Computed values

zirconium(IV) telluride (P3̄m1); PBEsol; density: 6.731 g/cm³; mean distance to the nearest neighbour: 2.881 Å; lattice constant a: 3.872 Å; lattice constant c: 6.584 Å; mean distance from the Zr site to its 6 nearest neighbours: 2.881 Å; vs measured: density 6.38 g/cm³, a = 3.95, c = 6.63 Å (octahedral, metal-rich sample)
Ca2BiTaO6 (Pmm2); rev-vdW-DF2; density: 5.702 g/cm³; mean distance to the nearest neighbour: 2.060 Å; lattice constant a: 3.896 Å; lattice constant b: 7.789 Å; lattice constant c: 5.433 Å; mean distance from the Ca site to its 6 nearest neighbours: 2.509 Å